First-principles data

crystal & case & functional & remark & result \\
\hline
arsenic–silver neutral-atom pair in isolation & lowest electronic state found, head-on collision, vs. center-of-mass energy & scalar-relativistic CCSD(T) & not checked against measurements & minimum interatomic separation R_min in a collision at 1 eV 1.894 angstrom; minimum interatomic separation R_min in a collision at 3 eV 1.785 angstrom; minimum interatomic separation R_min in a collision at 10 eV 1.592 angstrom; minimum interatomic separation R_min in a collision at 30 eV 1.370 angstrom; minimum interatomic separation R_min in a collision at 100 eV 1.116 angstrom; minimum interatomic separation R_min in a collision at 300 eV 0.887 angstrom \\
zinc–zirconium neutral-atom pair in isolation & lowest electronic state found, head-on collision, vs. center-of-mass energy & scalar-relativistic LDA & not checked against measurements & minimum interatomic separation R_min in a collision at 1 eV 2.003 angstrom; minimum interatomic separation R_min in a collision at 3 eV 1.847 angstrom; minimum interatomic separation R_min in a collision at 10 eV 1.596 angstrom; minimum interatomic separation R_min in a collision at 30 eV 1.333 angstrom; minimum interatomic separation R_min in a collision at 100 eV 1.053 angstrom; minimum interatomic separation R_min in a collision at 300 eV 0.818 angstrom \\
vanadium–iridium neutral-atom pair in isolation & lowest electronic state found, head-on collision, vs. center-of-mass energy & scalar-relativistic CCSD(T) & not checked against measurements; lacks spin-orbit coupling, which matters here & minimum interatomic separation R_min in a collision at 1 eV 1.574 angstrom; minimum interatomic separation R_min in a collision at 3 eV 1.526 angstrom; minimum interatomic separation R_min in a collision at 10 eV 1.419 angstrom; minimum interatomic separation R_min in a collision at 30 eV 1.266 angstrom; minimum interatomic separation R_min in a collision at 100 eV 1.053 angstrom \\
silver–tellurium neutral-atom pair in isolation & lowest electronic state found, head-on collision, vs. center-of-mass energy & scalar-relativistic ωB97M-V & not checked against measurements & minimum interatomic separation R_min in a collision at 1000 eV 0.723 angstrom; minimum interatomic separation R_min in a collision at 3000 eV 0.523 angstrom \\
an isolated pair of neutral H and La atoms & lowest electronic state found, head-on collision, by centre-of-mass energy & scalar-relativistic LDA & not checked against measurements & minimum interatomic separation R_min in a collision at 1000 eV 0.2162 angstrom; minimum interatomic separation R_min in a collision at 3000 eV 0.1159 angstrom \\
chlorine–tantalum neutral-atom pair in isolation & lowest electronic state found, head-on collision, vs. center-of-mass energy & scalar-relativistic LDA & not checked against measurements & minimum interatomic separation R_min in a collision at 300 eV 0.818 angstrom; minimum interatomic separation R_min in a collision at 1000 eV 0.584 angstrom; minimum interatomic separation R_min in a collision at 3000 eV 0.4149 angstrom \\
magnesium–tantalum neutral-atom pair in isolation & lowest electronic state found, head-on collision, vs. center-of-mass energy & scalar-relativistic r2SCAN & not checked against measurements & minimum interatomic separation R_min in a collision at 300 eV 0.759 angstrom; minimum interatomic separation R_min in a collision at 1000 eV 0.538 angstrom; minimum interatomic separation R_min in a collision at 3000 eV 0.3712 angstrom \\
silver–gold neutral-atom pair in isolation & lowest electronic state found, head-on collision, vs. center-of-mass energy & scalar-relativistic ωB97M-V & not checked against measurements & minimum interatomic separation R_min in a collision at 1000 eV 0.749 angstrom; minimum interatomic separation R_min in a collision at 3000 eV 0.551 angstrom \\
sulfur–ruthenium neutral-atom pair in isolation & lowest electronic state found, head-on collision, vs. center-of-mass energy & scalar-relativistic MP2 & not checked against measurements & minimum interatomic separation R_min in a collision at 1 eV 1.565 angstrom; minimum interatomic separation R_min in a collision at 3 eV 1.515 angstrom; minimum interatomic separation R_min in a collision at 10 eV 1.398 angstrom; minimum interatomic separation R_min in a collision at 30 eV 1.230 angstrom; minimum interatomic separation R_min in a collision at 100 eV 1.001 angstrom; minimum interatomic separation R_min in a collision at 1000 eV 0.544 angstrom \\
silicon–iodine neutral-atom pair in isolation & lowest electronic state found, head-on collision, vs. center-of-mass energy & scalar-relativistic PBE0 & not checked against measurements & minimum interatomic separation R_min in a collision at 1 eV 1.865 angstrom; minimum interatomic separation R_min in a collision at 3 eV 1.788 angstrom; minimum interatomic separation R_min in a collision at 10 eV 1.622 angstrom; minimum interatomic separation R_min in a collision at 30 eV 1.391 angstrom; minimum interatomic separation R_min in a collision at 100 eV 1.075 angstrom; minimum interatomic separation R_min in a collision at 300 eV 0.807 angstrom \\
aluminum–zirconium neutral-atom pair in isolation & lowest electronic state found, head-on collision, vs. center-of-mass energy & scalar-relativistic Hartree-Fock & not checked against measurements & minimum interatomic separation R_min in a collision at 1000 eV 0.509 angstrom; minimum interatomic separation R_min in a collision at 3000 eV 0.3347 angstrom \\
an isolated pair of neutral Ag and Ir atoms & lowest electronic state found, head-on collision, by centre-of-mass energy & scalar-relativistic Hartree-Fock & not checked against measurements & minimum interatomic separation R_min in a collision at 300 eV 0.977 angstrom; minimum interatomic separation R_min in a collision at 1000 eV 0.741 angstrom; minimum interatomic separation R_min in a collision at 3000 eV 0.545 angstrom \\